DFT results

DFT-PBEsol run on La4AlSbSe2 in P2/m finished: density of states within about 0.2 eV of the Fermi level = 0.508 states/eV per atom, shear modulus (Hill average) = 27.71 GPa, Young's modulus (Hill average) = 72.26 GPa, Poisson's ratio (Hill average) = 0.304, longitudinal speed of sound in a polycrystal = 4.055 km/s, transverse speed of sound in a polycrystal = 2.153 km/s
DFT-HSE06 run on Hf2WS5Te in P3m1 (remark: doubtful) finished: density of states within about 0.2 eV of the Fermi level = 0.193 states/eV per atom